Simulation summary

| formula | symmetry | functional | E_f [eV/atom] |
|---|---|---|---|
| Ba3 Hf1 O9 Sc2 | P-3m1, No. 164 | DFT-r2SCAN | -3.3 |
| Fe3 Ge1 Ni12 | P4/mmm, No. 123 | DFT-r2SCAN | -0.1 |
| Sn1 Y1 | Pnma, No. 62 | DFT-r2SCAN | -0.8 |
| Ba1 F8 K2 Np1 | I-4m2, No. 119 | r2SCAN+U | -3.8 |
| Au1 Nb1 Ti2 | P4/mmm, No. 123 | DFT-r2SCAN | -0.2 |
| Bi2 Cu1 O6 Ru1 | P2_1/c, No. 14 | DFT-r2SCAN | -1.1 |
| Ni2 Te3 | R-3m, No. 166 | r2SCAN+rVV10 | -0.2 |
| Er2 La1 Na3 Te6 | C2/m, No. 12 | r2SCAN+rVV10 | -1.6 |
| Ca2 Na3 O6 Ru1 | C2/m, No. 12 | DFT-r2SCAN | -2.1 |
| As2 La1 Pt2 | P4/nmm, No. 129 | DFT-r2SCAN | -1.0 |
| As1 C2 Hf4 Se1 | P-6m2, No. 187 | DFT-r2SCAN | -1.2 |
| Ni3 S2 Se2 Ti1 | Cmm2, No. 35 | DFT-r2SCAN | -0.7 |